DFT results

V2Se2BrCl [Pm]; optB88-vdW (remark: doubtful: it includes the strain energy of another functional's geometry); E_mix (ref. VSeBr and VSeCl, both P21/m) -6.755 meV/atom
V4Se4Br3Cl [Cm]; HSE06+D3(BJ) (remark: doubtful: the cell and its end members may not have kept one structure); E_mix (ref. VSeBr and VSeCl, both P21/m) 1.567 meV/atom